Calculated properties

## bare (111)-oriented gold surface, ordered monolayer of the carboxylic acid C13H23F3O2 (R-COOH → RCOO* + ½ H2, R = 12,12,12-trifluorododecyl), packing density 4.58 molecules/nm², 1 per supercell
rev-vdW-DF2 results
remark: without the herringbone reconstruction
number of tail bonds in the gauche conformation: 0 per cell
average number of bonds to the surface: 2 per molecule
mean bonding distance between oxygen in the molecule and gold in the surface: 2.24 Å

## unpassivated (0001) face of hexagonal La2O3, ordered monolayer of the sulfonic acid C8H18O3S (R-SO3H → RSO3* + H*, R = octyl, H* on a surface anion), packing density 2.99 molecules/nm², 2 per supercell
rev-vdW-DF2 results
remark: includes a rearrangement of the surface
number of tail bonds in the gauche conformation: 0 per cell
average number of bonds to the surface: 4 per molecule
mean bonding distance between oxygen in the molecule and lanthanum in the surface: 2.81 Å

## bare Cu(100), ordered monolayer of the phosphonic acid C11H23O3P (R-PO(OH)2 → RPO3H* + ½ H2, R = undec-10-enyl), 4.51 molecules per nm², 2 per cell
rev-vdW-DF2 results
number of tail bonds in the gauche conformation: 0 per cell
average number of bonds to the surface: 2.5 per molecule
mean bonding distance between oxygen in the molecule and copper in the surface: 2.06 Å

## bare (0001)-oriented ruthenium surface, ordered monolayer of the phosphonic acid C12H27O3P (R-PO(OH)2 → RPO3H* + ½ H2, R = dodecyl), packing density 4.54 molecules/nm², 2 per supercell
rev-vdW-DF2 results
number of tail bonds in the gauche conformation: 0 per cell
average number of bonds to the surface: 3 per molecule
mean bonding distance between oxygen in the molecule and ruthenium in the surface: 2.23 Å